Relaxed structures from a DFT study of Cu on Ga's site at the Sb core of the 90° Shockley partial in GaSb (F-43m)

They can include metastable forms and reference structures, such as a clean host or a free molecule. Learned potentials proposed many of the starting structures, and made any amorphous part.

The defect in the dipole's cell (CuGa287Sb288), relaxed in r2SCAN:
576
Lattice="21.2393 -21.3152 0.0118 23.7565 21.3152 -0.032 0 0 17.3492" pbc="T T T"
Sb 22.116 -18.192 0.018
Ga 24.595 -17.295 0.013
Sb 16.975 -14.628 0.015
Sb 24.476 -14.639 0.016
Ga 19.487 -13.732 0.026
Sb 11.877 -11.096 0.02
Sb 19.453 -11.071 0.029
Sb 26.919 -11.074 -0.001
Ga 21.992 -10.24 0.042
Sb 21.978 -7.563 0.019
Sb 29.423 -7.567 -0.005
Ga 16.998 -6.664 0.016
Ga 24.483 -6.675 0.015
Ga 31.912 -6.706 0.014
Ga 9.31 -6.621 0.019
Sb 31.964 -4.054 0.015
Sb 9.218 -3.956 0.02
Sb 17.111 -3.996 -0.002
Sb 24.61 -4.005 0.004
Ga 4.152 -3.095 0.02
Ga 19.661 -3.123 0.005
Ga 27.117 -3.104 -0.005
Sb 20.015 -0.468 0.004
Ga 1.228 0.463 0.036
Sb 22.857 3.101 -0.004
Sb 38.349 3.067 0.007
Sb 15.52 3.227 -0.001
Ga 17.997 4.048 0
Ga 25.379 4.011 -0.005
Ga 40.846 4.03 -0.008
Sb 33.094 6.605 0.023
Sb 18.07 6.683 0.005
Sb 25.501 6.669 -0.002
Ga 35.625 7.524 -0.005
Ga 20.553 7.562 -0.003
Ga 28.023 7.55 0.002
Sb 13.123 10.18 -0.017
Sb 20.577 10.211 0.002
Sb 28.063 10.215 -0.001
Ga 15.607 11.042 0.024
Ga 23.063 11.11 -0.007
Ga 30.582 11.1 0.013
Sb 23.026 13.769 -0.009
Sb 30.559 13.771 -0.003
Ga 18.054 14.573 -0.016
Ga 25.519 14.662 -0.011
Sb 25.411 17.322 -0.017
Ga 20.403 18.189 -0.016
Sb 3.769 -0.438 0.101
Ga 8.601 0.432 0.081
Ga 33.071 3.912 0.07
Sb 15.583 13.679 0.066
Ga 34.463 -3.263 0.188
Ga 14.951 0.666 0.341
Sb 34.984 -0.683 0.696
Ga 12.66 0.657 1.341
Sb 37.622 -0.658 1.917
Sb 13.235 -3.867 2.005
Sb 11.877 3.149 2.024
Sb 30.618 -11.098 2.145
Ga 13.184 -6.558 2.099
Ga 15.866 -3.057 2.146
Sb 31.102 -0.5 2.12
Sb 23.732 -0.448 2.149
Ga 26.28 0.459 2.091
Ga 42.511 0.485 2.141
Ga 7.029 4.062 2.121
Ga 14.288 4.141 2.131
Ga 9.407 7.59 2.096
Ga 24.124 18.203 2.149
Sb 18.388 -18.179 2.182
Ga 20.877 -17.261 2.185
Sb 20.751 -14.608 2.195
Sb 28.177 -14.615 2.155
Ga 15.65 -13.792 2.184
Ga 23.238 -13.677 2.165
Sb 15.649 -11.108 2.17
Ga 33.118 -10.291 2.158
Ga 10.623 -10.164 2.194
Ga 18.19 -10.248 2.238
Ga 25.626 -10.233 2.151
Sb 33.11 -7.664 2.164
Sb 18.232 -7.559 2.192
Sb 25.705 -7.567 2.182
Sb 10.64 -7.466 2.182
Ga 20.772 -6.692 2.227
Ga 28.19 -6.683 2.16
Sb 5.458 -3.963 2.197
Sb 20.873 -4.011 2.185
Sb 28.301 -4.023 2.163
Ga 38.002 -3.273 2.167
Ga 30.792 -3.159 2.186
Ga 23.392 -3.103 2.17
Ga 7.969 -3.019 2.232
Sb 16.414 -0.437 2.245
Ga 18.905 0.435 2.203
Sb 4.588 3.112 2.174
Sb 19.151 3.096 2.172
Sb 26.637 3.107 2.151
Ga 36.93 3.863 2.167
Ga 21.646 3.995 2.167
Ga 29.207 3.969 2.159
Sb 29.295 6.645 2.162
Sb 36.879 6.569 2.155
Sb 21.766 6.654 2.167
Sb 14.351 6.753 2.168
Ga 31.84 7.507 2.206
Ga 16.846 7.555 2.173
Ga 24.263 7.562 2.166
Sb 16.856 10.19 2.188
Sb 24.306 10.223 2.166
Sb 31.867 10.202 2.179
Ga 19.332 11.085 2.17
Ga 26.811 11.118 2.166
Sb 19.293 13.735 2.169
Sb 26.79 13.783 2.161
Ga 21.767 14.64 2.161
Ga 29.3 14.685 2.169
Sb 21.654 17.296 2.151
Sb 23.773 20.864 2.16
Sb 23.131 -11.032 2.274
Ga 35.584 -6.819 2.274
Ga 5.083 0.468 2.253
Sb 34.285 3.009 2.292
Sb 35.559 -4.188 2.375
Sb 7.672 -0.356 2.416
Ga 33.545 0.445 2.611
Sb 12.671 -0.384 3.872
Ga 12.086 -2.981 4.227
Sb 41.225 -0.456 4.246
Ga 29.872 0.45 4.24
Ga 38.648 0.455 4.2
Ga 10.672 4.107 4.221
Sb 16.966 -14.645 4.343
Sb 24.451 -14.623 4.341
Ga 26.935 -13.751 4.335
Ga 19.456 -13.69 4.343
Sb 26.876 -11.106 4.331
Sb 19.564 -11.048 4.344
Ga 29.361 -10.26 4.317
Ga 14.396 -10.17 4.33
Cu 21.94 -10.218 4.336
Sb 22.005 -7.686 4.337
Sb 29.373 -7.625 4.327
Sb 14.421 -7.473 4.304
Ga 31.871 -6.855 4.331
Ga 24.433 -6.668 4.332
Sb 31.878 -4.237 4.329
Sb 24.615 -4.006 4.329
Ga 19.628 -3.102 4.346
Ga 27.11 -3.108 4.326
Sb 27.386 -0.452 4.301
Ga 1.248 0.475 4.33
Sb 15.437 3.095 4.277
Sb 22.872 3.101 4.332
Sb 38.314 3.097 4.32
Sb 8.202 3.229 4.324
Ga 17.923 3.976 4.333
Ga 25.396 4.005 4.322
Ga 40.836 4.016 4.308
Sb 18.038 6.633 4.341
Sb 10.649 6.735 4.251
Sb 25.517 6.672 4.328
Ga 20.526 7.528 4.333
Ga 35.627 7.508 4.336
Ga 13.123 7.596 4.334
Ga 28.04 7.564 4.327
Sb 13.116 10.219 4.339
Sb 20.563 10.184 4.333
Sb 28.089 10.238 4.328
Ga 23.049 11.094 4.334
Ga 30.613 11.146 4.338
Sb 23.014 13.753 4.33
Sb 30.624 13.836 4.33
Ga 18.054 14.596 4.346
Ga 25.506 14.646 4.327
Sb 25.388 17.305 4.32
Ga 20.41 18.207 4.314
Sb 22.122 -18.185 4.351
Ga 24.598 -17.275 4.352
Sb 11.879 -11.107 4.355
Ga 16.978 -6.631 4.352
Ga 9.395 -6.5 4.359
Sb 39.217 -4.07 4.361
Sb 17.055 -3.951 4.363
Sb 9.417 -3.789 4.36
Ga 4.12 -3.11 4.353
Sb 3.755 -0.449 4.354
Sb 19.994 -0.447 4.423
Ga 15.155 0.421 4.393
Ga 22.542 0.446 4.357
Sb 30.434 3.065 4.356
Sb 33.089 6.595 4.407
Ga 15.617 11.028 4.365
Sb 15.603 13.657 4.406
Ga 34.287 -3.292 4.542
Ga 33.054 3.899 4.467
Ga 8.789 0.663 4.689
Sb 33.8 -0.697 5.065
Ga 11.072 0.646 5.693
Sb 31.148 -0.673 6.259
Sb 23.117 -11.044 6.405
Sb 37.664 -0.504 6.434
Ga 42.491 0.47 6.419
Sb 11.818 3.138 6.37
Ga 9.418 7.575 6.44
Sb 18.36 -18.191 6.512
Ga 20.856 -17.276 6.516
Sb 20.739 -14.62 6.5
Sb 28.175 -14.606 6.516
Ga 15.698 -13.74 6.507
Ga 23.228 -13.689 6.519
Sb 15.671 -11.072 6.498
Sb 30.622 -11.103 6.481
Ga 33.109 -10.256 6.518
Ga 10.624 -10.17 6.524
Ga 18.207 -10.236 6.451
Ga 25.614 -10.249 6.511
Sb 18.25 -7.558 6.498
Sb 25.686 -7.585 6.489
Sb 33.106 -7.629 6.527
Sb 10.639 -7.473 6.524
Ga 20.786 -6.69 6.451
Ga 28.171 -6.721 6.497
Ga 13.179 -6.563 6.491
Sb 28.251 -4.073 6.5
Sb 5.432 -3.997 6.511
Sb 20.886 -4.014 6.498
Sb 13.223 -3.869 6.482
Ga 30.738 -3.275 6.478
Ga 37.96 -3.169 6.509
Ga 23.405 -3.109 6.496
Ga 7.93 -3.046 6.508
Sb 23.756 -0.456 6.514
Ga 26.261 0.476 6.491
Sb 4.588 3.126 6.508
Sb 19.128 3.085 6.505
Sb 26.618 3.121 6.503
Ga 14.303 4 6.461
Ga 21.637 3.982 6.496
Ga 29.168 4.007 6.496
Ga 37.036 3.991 6.527
Ga 7.04 4.075 6.52
Sb 14.329 6.65 6.483
Sb 21.76 6.646 6.501
Sb 29.28 6.671 6.506
Sb 36.946 6.657 6.504
Ga 16.815 7.519 6.509
Ga 24.262 7.547 6.496
Ga 31.817 7.546 6.543
Sb 16.844 10.163 6.531
Sb 24.303 10.209 6.499
Sb 31.859 10.227 6.517
Ga 19.327 11.056 6.502
Ga 26.809 11.099 6.498
Sb 19.301 13.705 6.499
Sb 26.779 13.763 6.494
Ga 21.765 14.646 6.496
Ga 29.286 14.656 6.493
Sb 21.657 17.308 6.488
Ga 24.13 18.215 6.488
Sb 23.798 20.879 6.464
Ga 35.592 -6.806 6.579
Sb 35.566 -4.175 6.648
Ga 15.82 -3.018 6.551
Sb 7.335 -0.43 6.613
Ga 18.678 0.439 6.581
Ga 4.857 0.463 6.559
Sb 34.516 3.061 6.637
Sb 16.076 -0.355 6.738
Ga 35.236 0.489 6.946
Sb 11.07 -0.416 8.202
Ga 30.135 0.449 8.542
Ga 21.99 -10.239 8.64
Sb 14.452 -7.522 8.638
Ga 11.72 -3.009 8.551
Sb 27.551 -0.461 8.593
Sb 41.385 -0.46 8.625
Ga 38.901 0.44 8.553
Sb 30.47 3.092 8.636
Ga 10.687 4.086 8.558
Sb 10.643 6.712 8.606
Ga 13.128 7.552 8.647
Sb 22.115 -18.193 8.684
Ga 24.593 -17.294 8.686
Sb 16.975 -14.628 8.682
Sb 24.475 -14.638 8.672
Ga 19.488 -13.732 8.675
Ga 26.944 -13.715 8.677
Sb 11.876 -11.096 8.699
Sb 19.452 -11.071 8.665
Sb 26.916 -11.073 8.667
Ga 14.403 -10.201 8.665
Ga 29.405 -10.214 8.654
Sb 21.977 -7.562 8.666
Sb 29.422 -7.567 8.665
Ga 16.998 -6.663 8.659
Ga 24.482 -6.674 8.659
Ga 31.912 -6.707 8.689
Ga 9.311 -6.622 8.693
Sb 31.964 -4.055 8.689
Sb 39.208 -4.1 8.654
Sb 9.217 -3.956 8.693
Sb 17.111 -3.996 8.667
Sb 24.61 -4.005 8.672
Ga 4.152 -3.095 8.693
Ga 19.662 -3.122 8.668
Ga 27.117 -3.104 8.664
Sb 20.015 -0.467 8.675
Ga 1.228 0.463 8.709
Ga 22.525 0.451 8.657
Sb 8.267 3.109 8.658
Sb 22.857 3.102 8.671
Sb 38.349 3.066 8.68
Sb 15.519 3.227 8.672
Ga 33.071 3.911 8.746
Ga 17.996 4.048 8.673
Ga 25.38 4.01 8.67
Ga 40.845 4.029 8.664
Sb 33.094 6.605 8.7
Sb 18.069 6.683 8.678
Sb 25.501 6.669 8.673
Ga 35.625 7.524 8.67
Ga 20.552 7.562 8.67
Ga 28.023 7.55 8.677
Sb 13.123 10.18 8.654
Sb 20.578 10.211 8.675
Sb 28.063 10.215 8.674
Ga 15.608 11.041 8.698
Ga 23.063 11.11 8.667
Ga 30.582 11.1 8.689
Sb 15.583 13.679 8.74
Sb 23.026 13.769 8.665
Sb 30.559 13.771 8.672
Ga 18.054 14.573 8.659
Ga 25.519 14.662 8.663
Sb 25.41 17.322 8.656
Ga 20.403 18.188 8.658
Sb 3.769 -0.439 8.774
Ga 8.601 0.432 8.754
Ga 34.463 -3.263 8.863
Ga 14.951 0.665 9.012
Sb 34.984 -0.683 9.372
Ga 12.661 0.656 10.013
Sb 37.623 -0.657 10.593
Sb 13.234 -3.866 10.678
Sb 11.877 3.148 10.697
Sb 20.749 -14.629 10.846
Sb 28.186 -14.621 10.825
Ga 23.246 -13.749 10.845
Sb 15.654 -11.104 10.844
Sb 23.196 -11.095 10.843
Sb 30.628 -11.1 10.816
Ga 33.126 -10.291 10.833
Ga 18.187 -10.218 10.841
Ga 25.687 -10.212 10.841
Sb 33.112 -7.664 10.838
Sb 25.708 -7.555 10.836
Ga 20.749 -6.673 10.838
Ga 28.202 -6.681 10.832
Ga 13.183 -6.556 10.768
Sb 28.3 -4.022 10.835
Ga 38.002 -3.272 10.842
Ga 15.865 -3.056 10.815
Ga 23.394 -3.104 10.837
Sb 31.102 -0.5 10.794
Sb 23.731 -0.449 10.824
Ga 26.279 0.458 10.765
Ga 42.51 0.481 10.815
Sb 4.592 3.106 10.843
Sb 19.151 3.096 10.845
Sb 26.636 3.106 10.826
Ga 36.934 3.864 10.842
Ga 21.646 3.996 10.842
Ga 29.206 3.969 10.834
Ga 7.031 4.056 10.796
Ga 14.288 4.14 10.805
Sb 29.294 6.644 10.838
Sb 36.885 6.572 10.831
Sb 21.765 6.655 10.841
Sb 14.352 6.751 10.842
Ga 9.414 7.588 10.772
Ga 16.847 7.554 10.847
Ga 24.262 7.562 10.841
Sb 24.305 10.224 10.84
Ga 19.332 11.085 10.844
Ga 26.81 11.119 10.84
Sb 19.293 13.733 10.843
Sb 26.789 13.784 10.836
Ga 21.766 14.639 10.835
Ga 29.3 14.686 10.843
Sb 21.653 17.295 10.825
Ga 24.123 18.202 10.823
Sb 23.774 20.862 10.833
Sb 18.387 -18.184 10.853
Ga 20.878 -17.28 10.857
Ga 15.66 -13.792 10.851
Ga 10.622 -10.164 10.87
Sb 10.64 -7.466 10.856
Sb 18.216 -7.54 10.857
Ga 35.586 -6.819 10.949
Sb 5.458 -3.963 10.871
Sb 20.869 -4.002 10.856
Ga 30.793 -3.159 10.86
Ga 7.969 -3.021 10.905
Sb 16.414 -0.437 10.918
Ga 18.905 0.436 10.877
Ga 5.084 0.463 10.925
Ga 31.839 7.507 10.882
Sb 16.857 10.189 10.861
Sb 31.866 10.203 10.856
Sb 34.287 3.01 10.967
Sb 35.56 -4.188 11.05
Sb 7.674 -0.358 11.09
Ga 33.546 0.445 11.287
Sb 12.671 -0.383 12.546
Ga 12.085 -2.98 12.901
Sb 41.226 -0.46 12.92
Ga 29.87 0.447 12.914
Ga 38.651 0.457 12.876
Ga 10.675 4.103 12.896
Sb 10.655 6.732 12.925
Sb 22.125 -18.194 13.026
Ga 24.605 -17.299 13.026
Sb 24.477 -14.653 13.017
Sb 16.971 -14.644 13.018
Ga 19.486 -13.755 13.018
Ga 26.956 -13.767 13.009
Sb 11.883 -11.106 13.03
Sb 19.446 -11.094 13.017
Sb 26.907 -11.12 13.006
Ga 29.388 -10.257 12.991
Ga 14.4 -10.164 13.005
Ga 21.96 -10.222 13.012
Sb 21.986 -7.559 13.012
Sb 29.377 -7.623 13.002
Sb 14.416 -7.469 12.978
Ga 31.876 -6.854 13.006
Ga 24.49 -6.669 13.008
Ga 16.967 -6.62 13.026
Ga 9.395 -6.5 13.034
Sb 31.879 -4.236 13.004
Sb 39.217 -4.071 13.036
Sb 24.608 -4.007 13.004
Sb 17.052 -3.943 13.038
Sb 9.417 -3.789 13.034
Ga 4.119 -3.111 13.027
Ga 19.626 -3.097 13.022
Ga 27.111 -3.113 13.001
Sb 3.756 -0.45 13.028
Sb 27.383 -0.457 12.975
Ga 22.542 0.448 13.032
Ga 1.248 0.469 13.005
Sb 15.438 3.094 12.951
Sb 22.871 3.102 13.007
Sb 30.433 3.063 13.031
Sb 38.319 3.1 12.995
Sb 8.206 3.225 12.998
Ga 17.923 3.975 13.007
Ga 25.395 4.006 12.997
Ga 40.843 4.013 12.983
Sb 18.038 6.632 13.015
Sb 25.516 6.672 13.002
Ga 20.525 7.528 13.007
Ga 35.629 7.509 13.011
Ga 13.128 7.595 13.009
Ga 28.038 7.565 13.001
Sb 13.122 10.218 13.013
Sb 20.562 10.183 13.008
Sb 28.087 10.239 13.003
Ga 15.622 11.027 13.039
Ga 23.047 11.094 13.009
Ga 30.61 11.147 13.013
Sb 23.013 13.753 13.005
Sb 30.624 13.836 13.004
Ga 18.054 14.595 13.021
Ga 25.505 14.647 13.002
Sb 25.387 17.305 12.994
Ga 20.409 18.204 12.989
Sb 19.994 -0.445 13.098
Ga 15.156 0.42 13.067
Ga 33.055 3.899 13.142
Sb 33.091 6.595 13.082
Sb 15.604 13.655 13.08
Ga 34.288 -3.291 13.216
Ga 8.79 0.659 13.363
Sb 33.8 -0.696 13.741
Ga 11.072 0.645 14.37
Sb 31.147 -0.673 14.935
Sb 11.82 3.136 15.046
Sb 37.665 -0.503 15.108
Ga 42.49 0.466 15.094
Ga 14.305 3.998 15.137
Ga 9.426 7.572 15.114
Sb 23.799 20.877 15.14
Sb 18.36 -18.196 15.19
Ga 20.858 -17.294 15.194
Sb 20.736 -14.639 15.197
Sb 28.186 -14.612 15.195
Ga 23.237 -13.761 15.19
Ga 15.707 -13.74 15.189
Sb 15.677 -11.07 15.173
Sb 23.185 -11.106 15.185
Sb 30.634 -11.106 15.157
Ga 33.118 -10.256 15.192
Ga 10.623 -10.169 15.198
Ga 18.207 -10.207 15.197
Ga 25.676 -10.229 15.175
Sb 25.691 -7.575 15.184
Sb 33.108 -7.629 15.203
Sb 10.639 -7.472 15.199
Sb 18.234 -7.539 15.182
Ga 20.762 -6.673 15.19
Ga 28.183 -6.719 15.175
Ga 13.179 -6.56 15.171
Sb 28.25 -4.072 15.178
Sb 5.432 -3.997 15.186
Sb 20.882 -4.008 15.178
Sb 13.222 -3.867 15.158
Ga 30.739 -3.275 15.153
Ga 37.961 -3.168 15.183
Ga 23.408 -3.11 15.179
Ga 7.931 -3.048 15.183
Ga 15.818 -3.018 15.231
Sb 23.755 -0.457 15.189
Ga 4.858 0.458 15.235
Ga 26.26 0.475 15.167
Sb 4.593 3.119 15.187
Sb 19.128 3.084 15.182
Sb 26.617 3.12 15.177
Ga 21.637 3.983 15.17
Ga 29.167 4.007 15.17
Ga 37.039 3.993 15.202
Ga 7.044 4.068 15.194
Sb 14.33 6.649 15.159
Sb 21.759 6.647 15.176
Sb 29.279 6.671 15.179
Sb 36.951 6.66 15.178
Ga 16.816 7.518 15.184
Ga 24.261 7.547 15.171
Ga 31.816 7.547 15.216
Sb 16.845 10.162 15.207
Sb 24.302 10.21 15.174
Sb 31.858 10.228 15.19
Ga 19.327 11.055 15.177
Ga 26.807 11.1 15.173
Sb 19.301 13.704 15.174
Sb 26.778 13.764 15.168
Ga 21.764 14.646 15.171
Ga 29.285 14.657 15.168
Sb 21.657 17.307 15.163
Ga 24.13 18.214 15.163
Ga 35.594 -6.806 15.253
Sb 35.567 -4.174 15.323
Sb 7.337 -0.433 15.289
Ga 18.677 0.439 15.256
Sb 34.519 3.063 15.312
Sb 16.076 -0.355 15.415
Ga 35.237 0.49 15.62
Sb 11.071 -0.416 16.88
Ga 11.721 -3.009 17.23
Ga 30.134 0.449 17.218
Ga 38.901 0.441 17.228
Ga 10.688 4.086 17.233
Ga 26.945 -13.715 17.347
Ga 14.404 -10.201 17.347
Ga 29.407 -10.214 17.323
Sb 14.452 -7.522 17.317
Sb 39.208 -4.1 17.328
Sb 27.551 -0.461 17.268
Sb 41.385 -0.46 17.301
Ga 22.525 0.451 17.332
Sb 8.267 3.11 17.335
Sb 30.471 3.092 17.31
Sb 10.643 6.712 17.284
Ga 13.129 7.552 17.322
